Relaxed structures from a DFT study of these cases:
- B on Si's site with added H near the interface of SiO2 on Si(001) (model 2)
- B on Si's site near the interface of SiO2 on Si(001) (model 2)

They can include metastable forms and reference structures, such as a clean host or a free molecule. Learned potentials proposed many of the starting structures, and made any amorphous part.

A periodic cell (BH7O84Si166, charge -1, net moment 1 μB), relaxed in r2SCAN:
258
Lattice="12.1738 0 0 0 12.1738 0 0.0833 -0.0539 29.9199" pbc="T T T"
H 12.115 8.173 0.065
Si 9.063 6.934 0.212
Si 7.026 10.736 0.556
Si 4.109 5.24 0.676
O 7.848 7.919 0.67
Si 0.932 0.4 0.835
O 8.602 5.559 0.934
H 3.524 1.22 1.133
Si 10.057 2.999 1.106
O 3.871 6.791 1.069
Si 11.159 7.744 1.102
Si 4.909 1.747 1.235
Si 0.022 4.086 1.231
O 2.043 11.412 1.156
Si 10.907 11.633 1.274
O 2.985 9.091 1.896
Si 7.317 8.827 1.954
Si 6.145 0.041 2.231
Si 8.733 4.583 2.248
Si 1.132 2.326 2.316
Si 4.737 3.749 2.381
Si 3.541 7.641 2.428
Si 9.919 1.141 2.499
Si 12.054 6.058 2.475
Si 10.991 9.644 2.48
Si 2.511 10.554 2.471
Si 5.587 7.99 3.523
Si 6.737 4.262 3.553
Si 9.031 9.176 3.638
Si 4.35 11.484 3.636
Si 7.928 0.65 3.657
Si 2.958 2.996 3.698
Si 1.796 6.667 3.718
Si 10.274 5.451 3.837
Si 0.635 10.213 3.846
Si 11.646 1.803 3.895
Si 6.128 6.116 4.916
Si 3.675 1.153 4.999
Si 7.304 2.466 5.013
Si 4.94 9.702 5.039
Si 8.493 10.98 5.04
Si 2.391 4.83 5.07
Si 9.641 7.34 5.067
Si 10.971 3.648 5.178
Si 1.223 8.42 5.187
Si 0.049 12.097 5.154
Si 4.289 5.47 6.331
Si 1.895 0.551 6.449
Si 5.482 1.819 6.379
Si 9.111 3.025 6.447
Si 7.856 6.691 6.425
Si 3.103 9.081 6.428
Si 6.707 10.345 6.429
Si 10.336 11.527 6.432
Si 0.618 4.261 6.508
Si 11.505 7.879 6.459
Si 4.875 3.652 7.745
Si 6.09 -0.006 7.765
Si 9.735 1.184 7.787
Si 1.253 2.392 7.8
Si 8.499 4.863 7.788
Si 12.149 6.08 7.844
Si 3.679 7.26 7.773
Si 7.286 8.516 7.795
Si 10.948 9.718 7.816
Si 2.483 10.904 7.807
Si 7.911 0.577 9.134
Si 11.584 1.766 9.142
Si 3.062 3.042 9.155
Si 6.685 4.241 9.151
Si 10.322 5.449 9.176
Si 1.836 6.703 9.157
Si 5.468 7.906 9.158
Si 9.118 9.1 9.156
Si 0.631 10.314 9.164
Si 4.291 11.552 9.159
Si 3.667 1.196 10.513
Si 7.268 2.379 10.495
Si 10.942 3.586 10.484
Si 2.435 4.88 10.515
Si 6.104 6.093 10.503
Si 9.746 7.297 10.528
Si 4.874 9.733 10.535
Si 8.528 10.936 10.502
Si 0.032 12.132 10.545
Si 1.239 8.509 10.562
Si 9.109 2.943 11.82
Si 0.578 4.239 11.828
Si 1.869 0.584 11.911
Si 5.46 1.795 11.908
Si 4.29 5.485 11.856
Si 7.921 6.717 11.872
Si 11.563 7.899 11.91
Si 3.059 9.156 11.929
Si 6.71 10.358 11.866
Si 10.363 11.485 11.882
H 1.893 6.653 12.847
Si 8.464 4.791 13.098
Si 9.713 1.119 13.211
Si 1.277 2.462 13.189
Si 4.851 3.653 13.226
Si 12.077 6.022 13.218
Si 3.733 7.319 13.228
Si 7.4 8.6 13.236
Si 10.985 9.705 13.333
Si 6.033 12.12 13.279
Si 2.45 10.953 13.358
Si 11.6 1.781 14.437
Si 6.714 4.255 14.529
Si 10.202 5.371 14.493
Si 1.858 6.52 14.498
Si 5.585 7.983 14.533
Si 7.876 0.512 14.599
Si 3.005 3.255 14.614
Si 9.164 9.136 14.736
Si 0.612 10.331 14.741
Si 4.263 11.538 14.772
B 2.507 4.967 15.627
Si 11.056 3.597 15.778
Si 6.301 6.178 15.828
Si 3.655 1.368 15.939
Si 7.426 2.443 15.851
Si 9.364 7.059 15.907
Si 1.152 8.323 15.914
Si 12.167 0.126 15.996
Si 4.855 9.571 16.123
Si 8.506 10.98 16.153
O 7.825 6.621 16.484
Si 0.844 4.52 16.738
Si 3.996 5.898 16.828
Si 11.512 7.229 17.103
Si 10.12 0.286 17.224
Si 5.575 2.002 17.191
Si 9.404 2.618 17.162
Si 3.192 8.157 17.23
Si 1.806 0.896 17.325
O 0.092 5.825 17.457
Si 6.756 9.969 17.531
O 5.353 3.365 18.052
H 2.183 11.934 18.206
O 6.002 0.869 18.274
Si 1.481 3.02 18.404
O 9.145 3.379 18.625
Si 4.231 4.399 18.612
O 11.354 7.909 18.572
O 2.995 8.446 18.851
O 2.917 3.523 19.024
O 10.026 10.129 19.041
Si 6.038 11.612 19.006
Si 7.284 8.415 19.343
O 8.839 7.88 19.444
Si 10.538 11.635 19.353
O 6.267 7.137 19.477
Si 10.28 8.619 19.52
O 0.409 3.042 19.642
O 4.557 11.335 19.617
O 12.101 11.671 19.841
O 4.833 4.981 20.002
Si 8.916 3.204 20.217
O 7.072 11.692 20.261
O 7.937 1.952 20.487
Si 2.931 8.301 20.459
O 9.673 -0.01 20.627
Si 5.372 6.368 20.605
H 7.044 9.215 20.568
O 2.368 0.044 20.787
O 10.324 2.901 20.945
O 1.441 7.867 20.926
Si 3.663 11.247 20.95
Si 8.16 0.439 21.005
O 8.236 4.484 20.952
O 4.085 7.285 20.995
O 10.997 8.723 20.961
Si 0.788 -0.029 21.139
Si 11.924 2.821 21.089
O 3.186 9.728 21.16
O 0.239 1.393 21.658
Si 12.201 7.941 21.708
O 11.659 6.428 21.832
O 6.286 5.962 21.896
O 0.168 3.915 22.192
O 4.553 11.649 22.234
Si 7.33 4.773 22.274
O 0.659 11.081 22.328
H 7.994 0.331 22.459
O 6.595 3.393 22.737
Si 12.001 5.301 22.92
O 0.158 8.683 23.154
O 8.236 5.219 23.555
Si 12.234 10.251 23.555
O 4.967 1.549 23.712
O 1.13 5.799 23.72
Si 4.599 -0.016 23.758
O 10.71 10.754 23.795
O 10.811 5.241 23.997
Si 6.102 2.623 24.074
O 3.148 11.917 24.434
Si 9.406 4.775 24.592
O 5.71 11.389 24.634
O 9.511 3.161 24.728
O 7.302 1.835 24.844
O 8.204 10.617 24.772
O 0.958 10.515 24.888
O 3.223 5.228 25.011
O 5.611 6.333 24.961
O 6.311 8.866 24.958
Si 9.72 11.088 25.028
O 5.456 3.723 25.057
O 9.643 0.528 25.244
Si 1.637 5.404 25.185
Si 8.807 1.903 25.45
Si 6.724 10.378 25.353
Si 4.73 5.081 25.491
Si 2.386 10.984 25.502
O 0.968 3.973 25.606
Si 6.037 7.587 25.886
O 3.303 9.706 25.888
O 9.185 5.458 26.051
O 1.267 6.614 26.203
O 10.302 10.175 26.229
O 2.917 2.465 26.542
O 7.367 7.24 26.737
O 0.455 1.554 26.828
Si 1.38 2.91 26.766
O 4.838 7.89 26.927
O 2.158 11.757 26.902
O 8.755 2.222 27.032
O 6.672 10.524 26.985
O 4.72 5.133 27.109
H 3.623 2.627 27.177
Si 8.27 6.011 27.269
Si 3.723 8.989 27.288
O 12.011 8.497 27.502
Si 1.084 7.424 27.596
Si 11.123 9.871 27.575
Si 0.903 0.228 27.684
O 7.296 4.797 27.749
O 2.417 8.292 27.936
O 12.005 11.206 27.853
O 5.427 2.899 28.086
O 1.151 3.692 28.146
Si 5.763 4.492 28.15
O 5.506 0.279 28.275
O 4.419 10.039 28.321
Si 5.836 10.852 28.366
O 9.28 0.146 28.507
Si 8.87 1.714 28.547
O 9.145 6.568 28.522
O 0.914 6.272 28.74
O 10.001 9.783 28.767
Si 5.858 1.66 29.056
O 1.268 0.736 29.181
O 7.452 1.812 29.311
Si 1.308 4.781 29.309
O 9.871 2.642 29.411
O 5.485 5.117 29.606
Si 9.39 11.087 29.597
O 2.879 4.719 29.763

A periodic cell (BH7O84Si166), relaxed in r2SCAN:
258
Lattice="12.1738 0 0 0 12.1738 0 0.0833 -0.0539 29.9199" pbc="T T T"
H 12.121 8.18 0.056
Si 9.064 6.947 0.203
Si 7.025 10.746 0.541
Si 4.11 5.249 0.665
O 7.849 7.932 0.66
Si 0.932 0.408 0.82
O 8.601 5.573 0.925
H 3.523 1.23 1.121
Si 10.06 3.008 1.092
O 3.869 6.8 1.058
Si 11.16 7.753 1.089
O 2.042 11.421 1.145
Si 4.909 1.759 1.22
Si 0.024 4.095 1.216
Si 10.906 11.642 1.26
Si 7.314 8.839 1.939
O 2.984 9.097 1.887
Si 6.144 0.052 2.214
Si 8.732 4.59 2.231
Si 1.131 2.333 2.3
Si 4.735 3.758 2.37
Si 3.54 7.648 2.415
Si 9.918 1.149 2.483
Si 12.052 6.065 2.461
Si 10.99 9.652 2.465
Si 2.51 10.562 2.456
Si 6.737 4.268 3.536
Si 5.586 7.997 3.508
Si 7.926 0.657 3.638
Si 9.029 9.184 3.622
Si 4.352 11.492 3.618
Si 2.956 3.002 3.681
Si 1.794 6.671 3.703
Si 10.271 5.455 3.821
Si 0.633 10.218 3.829
Si 11.644 1.809 3.878
Si 6.127 6.121 4.899
Si 3.675 1.159 4.979
Si 7.304 2.472 4.995
Si 9.636 7.345 5.047
Si 4.939 9.709 5.02
Si 8.489 10.988 5.02
Si 2.389 4.834 5.053
Si 0.045 12.101 5.132
Si 10.967 3.651 5.16
Si 1.22 8.425 5.169
Si 4.288 5.473 6.311
Si 1.892 0.556 6.422
Si 5.483 1.821 6.356
Si 9.108 3.029 6.43
Si 7.854 6.697 6.408
Si 11.5 7.881 6.435
Si 3.102 9.086 6.406
Si 6.706 10.351 6.412
Si 10.332 11.533 6.408
Si 0.614 4.264 6.488
Si 6.092 0.001 7.747
Si 4.879 3.653 7.72
Si 9.735 1.188 7.767
Si 1.246 2.392 7.774
Si 8.497 4.867 7.77
Si 12.139 6.082 7.82
Si 3.679 7.264 7.75
Si 7.283 8.522 7.778
Si 10.936 9.72 7.786
Si 2.481 10.911 7.779
Si 7.917 0.574 9.117
Si 11.581 1.772 9.125
Si 3.063 3.031 9.119
Si 6.684 4.243 9.132
Si 1.83 6.707 9.124
Si 5.465 7.909 9.139
Si 9.115 9.105 9.139
Si 0.621 10.321 9.12
Si 4.29 11.553 9.132
Si 10.316 5.455 9.159
Si 3.665 1.194 10.491
Si 7.289 2.383 10.471
Si 10.938 3.594 10.469
Si 2.438 4.867 10.462
Si 6.102 6.094 10.485
Si 9.738 7.302 10.512
Si 1.222 8.523 10.514
Si 4.864 9.737 10.511
Si 8.525 10.935 10.495
Si 12.188 12.122 10.513
Si 9.114 2.956 11.823
Si 0.589 4.264 11.794
Si 4.265 5.493 11.818
Si 6.698 10.354 11.85
Si 1.862 0.545 11.872
Si 5.481 1.774 11.869
Si 7.913 6.721 11.865
Si 11.562 7.915 11.881
Si 3.034 9.153 11.886
Si 10.359 11.489 11.878
Si 1.202 2.427 13.116
Si 8.5 4.817 13.11
Si 9.71 1.126 13.211
Si 4.929 3.671 13.16
Si 12.152 6.063 13.188
Si 3.658 7.306 13.186
Si 7.349 8.589 13.233
Si 10.97 9.704 13.329
Si 6.037 12.113 13.27
Si 2.423 10.924 13.351
Si 3.122 2.874 14.382
Si 11.586 1.785 14.466
Si 6.741 4.261 14.55
Si 10.27 5.417 14.485
Si 1.848 6.608 14.501
Si 5.51 7.945 14.513
Si 7.875 0.509 14.601
Si 9.131 9.144 14.723
Si 4.27 11.463 14.745
Si 0.591 10.323 14.761
H 2.874 4.043 15.485
Si 11.062 3.625 15.791
B 2.433 5.228 15.841
Si 6.285 6.185 15.834
Si 7.438 2.439 15.858
Si 9.364 7.086 15.902
Si 12.155 0.121 16.011
Si 3.687 1.238 15.97
Si 1.14 8.334 15.975
Si 4.851 9.544 16.126
Si 8.495 10.981 16.161
O 7.818 6.632 16.448
Si 0.776 4.574 16.868
Si 4.026 5.985 16.969
Si 11.471 7.272 17.149
Si 10.112 0.283 17.247
Si 5.59 1.996 17.192
Si 9.41 2.627 17.18
Si 1.788 0.906 17.335
Si 3.174 8.221 17.305
Si 6.746 9.965 17.541
O 12.157 5.849 17.575
O 5.314 3.367 18.018
H 2.179 11.96 18.229
O 5.992 0.871 18.285
Si 1.475 3.023 18.457
O 9.151 3.39 18.635
O 11.317 8.021 18.576
Si 4.241 4.4 18.67
O 2.998 8.555 18.91
Si 6.026 11.611 19.02
O 2.914 3.534 19.057
O 9.928 10.163 19.137
Si 7.258 8.408 19.363
Si 10.505 11.654 19.397
O 6.24 7.13 19.483
O 8.812 7.874 19.469
Si 10.234 8.649 19.571
O 4.546 11.337 19.63
O 0.414 2.978 19.691
O 12.075 11.671 19.854
O 4.878 4.935 20.058
Si 8.908 3.219 20.232
O 7.08 11.698 20.254
O 7.906 1.98 20.478
Si 2.935 8.332 20.514
Si 5.369 6.358 20.633
H 7.003 9.218 20.576
O 9.662 0.059 20.659
O 2.348 0.018 20.788
O 1.431 7.924 20.948
Si 8.133 0.474 21.019
O 10.312 2.895 20.96
O 8.239 4.505 20.961
O 4.057 7.252 20.991
O 10.967 8.711 21.002
Si 3.668 11.259 20.98
Si 11.907 2.786 21.138
O 3.251 9.729 21.248
Si 0.771 12.117 21.16
O 0.212 1.353 21.707
Si 12.189 7.938 21.733
O 11.69 6.408 21.811
O 6.299 5.991 21.919
O 0.16 3.89 22.221
O 4.567 11.727 22.231
Si 7.337 4.791 22.292
O 0.657 11.022 22.317
H 7.943 0.369 22.468
O 6.594 3.413 22.742
Si 12.013 5.297 22.925
O 0.13 8.656 23.191
O 8.248 5.232 23.566
Si 12.225 10.232 23.571
O 1.149 5.797 23.708
Si 4.598 0.02 23.771
O 4.958 1.587 23.75
O 10.709 10.762 23.792
O 10.82 5.268 23.997
Si 6.112 2.647 24.089
O 3.141 11.923 24.422
Si 9.422 4.788 24.598
O 5.708 11.412 24.633
O 9.532 3.174 24.724
O 7.32 1.848 24.832
O 8.203 10.644 24.767
O 6.314 8.888 24.949
O 0.958 10.514 24.89
O 3.234 5.223 25.007
O 5.606 6.36 24.955
Si 9.722 11.101 25.027
O 5.494 3.754 25.079
O 9.659 0.541 25.241
Si 1.649 5.407 25.179
Si 6.724 10.399 25.348
Si 8.823 1.917 25.444
Si 4.741 5.104 25.496
Si 2.389 10.989 25.498
O 0.972 3.98 25.597
Si 6.046 7.609 25.88
O 3.312 9.715 25.881
O 9.202 5.467 26.057
O 1.277 6.621 26.192
O 10.301 10.181 26.223
O 2.92 2.467 26.534
O 7.381 7.256 26.72
O 0.457 1.559 26.815
Si 1.383 2.914 26.756
O 4.855 7.912 26.931
O 2.16 11.763 26.897
O 8.76 2.237 27.025
O 6.672 10.54 26.981
O 4.725 5.161 27.114
H 3.627 2.64 27.165
Si 8.278 6.028 27.263
Si 3.728 9.002 27.284
O 12.016 8.504 27.492
Si 1.09 7.432 27.583
Si 11.127 9.876 27.567
Si 0.903 0.235 27.673
O 7.303 4.817 27.747
O 12.006 11.213 27.846
O 2.423 8.3 27.927
O 5.434 2.917 28.076
O 1.154 3.696 28.137
Si 5.77 4.511 28.145
O 5.505 0.296 28.265
O 4.415 10.059 28.318
Si 5.832 10.868 28.357
O 9.279 0.153 28.495
Si 8.872 1.722 28.537
O 9.151 6.587 28.515
O 0.92 6.28 28.729
O 10.005 9.787 28.76
Si 5.862 1.677 29.042
O 1.267 0.747 29.171
O 7.455 1.822 29.304
Si 1.313 4.788 29.294
O 9.877 2.646 29.401
O 5.493 5.125 29.607
Si 9.39 11.093 29.582
O 2.882 4.724 29.753

A periodic cell (BH7O84Si166), relaxed in r2SCAN:
258
Lattice="12.1738 0 0 0 12.1738 0 0.0833 -0.0539 29.9199" pbc="T T T"
H 12.118 8.177 0.063
Si 9.062 6.948 0.212
Si 7.024 10.747 0.548
Si 4.106 5.248 0.672
O 7.846 7.933 0.667
Si 0.93 0.41 0.826
O 8.597 5.574 0.932
H 3.521 1.229 1.126
Si 10.057 3.01 1.097
O 3.861 6.799 1.065
Si 11.158 7.754 1.097
Si 4.906 1.758 1.227
Si 0.021 4.097 1.223
O 2.039 11.423 1.15
Si 10.904 11.644 1.266
Si 7.312 8.841 1.946
O 2.978 9.099 1.893
Si 6.142 0.052 2.221
Si 8.729 4.59 2.238
Si 1.128 2.335 2.307
Si 4.732 3.758 2.376
Si 3.535 7.649 2.421
Si 9.915 1.151 2.489
Si 12.049 6.067 2.47
Si 10.988 9.654 2.472
Si 2.507 10.564 2.463
Si 6.733 4.269 3.543
Si 5.582 8 3.514
Si 7.924 0.659 3.645
Si 9.027 9.186 3.629
Si 4.348 11.494 3.625
Si 2.953 3.004 3.689
Si 1.79 6.675 3.712
Si 10.268 5.457 3.828
Si 0.629 10.222 3.837
Si 11.641 1.811 3.885
Si 6.122 6.124 4.903
Si 3.671 1.161 4.987
Si 7.3 2.473 5.002
Si 4.935 9.711 5.027
Si 8.487 10.99 5.028
Si 2.385 4.837 5.06
Si 9.633 7.348 5.054
Si 0.041 12.105 5.143
Si 10.964 3.654 5.168
Si 1.217 8.429 5.178
Si 4.285 5.476 6.317
Si 1.889 0.56 6.431
Si 5.479 1.822 6.366
Si 9.104 3.03 6.436
Si 7.848 6.7 6.412
Si 11.496 7.885 6.443
Si 3.099 9.091 6.415
Si 6.701 10.356 6.418
Si 10.327 11.536 6.419
Si 0.611 4.269 6.496
Si 4.875 3.656 7.727
Si 6.087 0.002 7.759
Si 9.724 1.19 7.777
Si 1.243 2.397 7.782
Si 8.49 4.87 7.773
Si 12.137 6.087 7.829
Si 3.676 7.268 7.757
Si 7.277 8.525 7.781
Si 10.935 9.723 7.797
Si 2.481 10.917 7.79
Si 7.906 0.584 9.134
Si 11.574 1.774 9.127
Si 3.061 3.035 9.127
Si 6.68 4.246 9.138
Si 1.83 6.71 9.133
Si 5.461 7.913 9.145
Si 9.107 9.11 9.142
Si 0.621 10.327 9.131
Si 4.286 11.558 9.149
Si 10.309 5.459 9.161
Si 3.664 1.202 10.507
Si 7.267 2.392 10.492
Si 10.929 3.597 10.467
Si 2.437 4.87 10.471
Si 6.096 6.097 10.487
Si 9.73 7.307 10.513
Si 1.229 8.528 10.525
Si 4.859 9.735 10.524
Si 8.519 10.937 10.502
Si 12.191 12.133 10.52
Si 9.106 2.957 11.826
Si 0.586 4.242 11.787
Si 4.273 5.483 11.83
Si 1.857 0.565 11.885
Si 5.458 1.808 11.906
Si 7.907 6.724 11.867
Si 11.558 7.924 11.875
Si 3.037 9.154 11.915
Si 6.691 10.364 11.86
Si 10.36 11.494 11.874
Si 1.237 2.442 13.139
Si 8.488 4.818 13.112
Si 9.703 1.123 13.21
Si 4.849 3.675 13.223
Si 12.14 6.053 13.153
Si 3.659 7.288 13.202
Si 7.351 8.596 13.237
Si 10.985 9.714 13.326
Si 6.025 12.13 13.273
Si 2.428 10.943 13.357
Si 11.592 1.773 14.439
Si 6.723 4.263 14.55
Si 10.28 5.406 14.466
Si 1.829 6.557 14.485
Si 5.511 7.963 14.531
Si 7.867 0.513 14.6
Si 2.973 3.194 14.554
Si 9.149 9.157 14.714
Si 0.608 10.319 14.768
Si 4.249 11.548 14.755
B 2.275 4.866 15.51
Si 11.015 3.586 15.771
Si 6.404 6.223 15.83
Si 3.633 1.363 15.938
Si 7.412 2.437 15.863
Si 9.447 7.104 15.875
Si 12.159 0.126 16.01
H 3.523 5.245 16.019
Si 1.163 8.305 15.967
Si 4.854 9.603 16.117
Si 8.501 10.983 16.156
O 7.91 6.657 16.453
Si 0.762 4.479 16.796
Si 4.327 6.12 17.141
Si 10.112 0.281 17.24
Si 5.556 1.991 17.188
Si 9.38 2.611 17.181
Si 11.524 7.238 17.152
Si 1.801 0.895 17.342
Si 3.197 8.268 17.289
O 0.069 5.814 17.499
Si 6.752 9.966 17.533
O 5.337 3.355 18.062
H 2.197 11.934 18.214
O 5.96 0.853 18.27
Si 1.472 3.007 18.443
O 9.138 3.38 18.638
O 11.307 7.877 18.625
Si 4.275 4.378 18.719
O 3.002 8.528 18.906
O 2.902 3.579 19.026
Si 6.02 11.601 19.012
O 10.017 10.119 19.058
Si 7.233 8.402 19.358
Si 10.528 11.626 19.37
O 6.221 7.104 19.465
O 8.791 7.893 19.496
Si 10.245 8.614 19.567
O 4.547 11.308 19.63
O 0.429 3.018 19.692
O 12.093 11.673 19.843
O 4.872 4.917 20.118
Si 8.912 3.2 20.235
O 7.074 11.687 20.245
O 7.926 1.951 20.49
Si 2.931 8.324 20.515
O 9.662 -0.011 20.637
H 6.935 9.196 20.572
Si 5.375 6.355 20.658
O 2.361 0.017 20.789
O 1.429 7.912 20.943
Si 8.148 0.437 21.012
O 10.322 2.878 20.95
O 8.243 4.487 20.966
O 4.061 7.251 20.998
O 10.965 8.714 21.003
Si 3.672 11.249 20.982
Si 11.918 2.795 21.131
O 3.239 9.722 21.247
Si 0.781 12.121 21.152
O 0.231 1.362 21.691
Si 12.187 7.939 21.735
O 11.684 6.411 21.823
O 6.329 6.007 21.926
O 0.152 3.893 22.228
O 4.573 11.71 22.233
Si 7.351 4.788 22.3
O 0.656 11.032 22.314
H 7.968 0.323 22.461
O 6.588 3.421 22.745
Si 12.014 5.299 22.935
O 0.138 8.664 23.187
O 8.261 5.225 23.572
Si 12.229 10.24 23.569
O 4.966 1.581 23.742
O 1.155 5.797 23.711
Si 4.605 0.014 23.772
O 10.712 10.764 23.794
O 10.829 5.272 24.015
Si 6.113 2.646 24.09
O 3.148 11.924 24.425
Si 9.431 4.785 24.613
O 5.714 11.409 24.636
O 9.544 3.172 24.736
O 7.327 1.851 24.827
O 8.207 10.64 24.772
O 0.963 10.521 24.888
O 3.237 5.225 25.012
O 5.612 6.354 24.959
O 6.319 8.884 24.953
Si 9.725 11.1 25.032
O 5.49 3.747 25.084
O 9.66 0.54 25.246
Si 1.652 5.409 25.184
Si 8.826 1.915 25.45
Si 6.728 10.394 25.354
Si 4.743 5.1 25.502
Si 2.392 10.993 25.501
O 0.974 3.982 25.601
Si 6.047 7.605 25.884
O 3.311 9.717 25.884
O 9.203 5.464 26.069
O 1.279 6.623 26.195
O 10.306 10.179 26.226
O 2.921 2.479 26.54
O 7.381 7.252 26.726
O 0.457 1.561 26.819
Si 1.381 2.917 26.762
O 4.853 7.91 26.93
O 2.162 11.768 26.898
O 8.754 2.234 27.03
O 6.675 10.538 26.985
O 4.729 5.161 27.119
H 3.622 2.632 27.182
Si 8.278 6.027 27.274
Si 3.729 9.002 27.287
O 12.018 8.504 27.497
Si 1.091 7.432 27.588
Si 11.128 9.877 27.573
Si 0.904 0.237 27.677
O 7.304 4.816 27.759
O 12.009 11.213 27.848
O 2.424 8.3 27.93
O 5.434 2.917 28.084
O 1.147 3.696 28.143
Si 5.77 4.51 28.155
O 5.507 0.295 28.269
O 4.417 10.057 28.32
Si 5.834 10.868 28.362
O 9.279 0.153 28.5
Si 8.87 1.721 28.543
O 9.151 6.589 28.524
O 0.92 6.28 28.733
O 10.005 9.789 28.763
Si 5.861 1.675 29.05
O 1.267 0.747 29.175
O 7.454 1.821 29.312
Si 1.31 4.789 29.3
O 9.875 2.648 29.405
O 5.49 5.127 29.614
Si 9.39 11.094 29.588
O 2.88 4.722 29.756
